Calculated properties

Crystal & Space group & Functional & Result \\
\hline
AuCuPdMg & Pmmm & r2SCAN & mean Bader basin volume (Mg) 5.3 Å³; mean Bader basin volume (Pd) 19.2 Å³; mean Bader basin volume (Cu) 13.2 Å³; mean Bader basin volume (Au) 21.8 Å³ \\
IrV$_{6}$Ge & Pm-3 & r2SCAN & mean Bader basin volume (V) 11.0 Å³; mean Bader basin volume (Ir) 22.4 Å³; mean Bader basin volume (Ge) 18.5 Å³ \\
Y2Ag15Zn2 & R-3m & r2SCAN & mean Bader basin volume (Y) 18.2 Å³; mean Bader basin volume (Ag) 19.4 Å³; mean Bader basin volume (Zn) 17.4 Å³ \\
AcO$_{4}$N & Pmmn & r2SCAN & mean Bader basin volume (Ac) 21.5 Å³; mean Bader basin volume (N) 6.0 Å³; mean Bader basin volume (O) 13.9 Å³ \\
Ga$_{3}$V$_{4}$Zr$_{2}$N$_{3}$ & C2/c & r2SCAN & mean Bader basin volume (Zr) 13.8 Å³; mean Bader basin volume (V) 9.8 Å³; mean Bader basin volume (Ga) 18.4 Å³; mean Bader basin volume (N) 10.4 Å³ \\
C$_{4}$H$_{12}$BN & P-1 & r2SCAN+rVV10 & mean Bader basin volume (C) 8.6 Å³; mean Bader basin volume (H) 6.7 Å³; mean Bader basin volume (B) 2.7 Å³; mean Bader basin volume (N) 11.4 Å³ \\
Tm4Zn5Ge6 & Cmc21 & r2SCAN & mean Bader basin volume (Tm) 16.0 Å³; mean Bader basin volume (Zn) 15.5 Å³; mean Bader basin volume (Ge) 24.5 Å³ \\
ZrPu$_{2}$NiS$_{5}$ & Cmc2$_{1}$ & r2SCAN & mean Bader basin volume (Ni) 12.0 Å³; mean Bader basin volume (Pu) 19.5 Å³; mean Bader basin volume (Zr) 12.8 Å³; mean Bader basin volume (S) 22.5 Å³ \\
Ir$_{3}$Co$_{3}$Cr$_{2}$ & P-6m2 & r2SCAN & mean Bader basin volume (Cr) 9.6 Å³; mean Bader basin volume (Co) 11.2 Å³; mean Bader basin volume (Ir) 16.6 Å³ \\
C$_{7}$H$_{5}$ClN$_{4}$O & P2$_{1}$/c & r2SCAN+rVV10 & mean Bader basin volume (C) 10.6 Å³; mean Bader basin volume (H) 6.5 Å³; mean Bader basin volume (O) 15.8 Å³; mean Bader basin volume (N) 11.3 Å³; mean Bader basin volume (Cl) 27.2 Å³ \\
CuPd$_{4}$La$_{2}$P$_{3}$ & P-4m2 & r2SCAN & mean Bader basin volume (La) 20.5 Å³; mean Bader basin volume (Pd) 17.8 Å³; mean Bader basin volume (Cu) 13.2 Å³; mean Bader basin volume (P) 17.8 Å³ \\
Pd$_{5}$Hf & Cmmm & r2SCAN & mean Bader basin volume (Hf) 12.1 Å³; mean Bader basin volume (Pd) 16.2 Å³ \\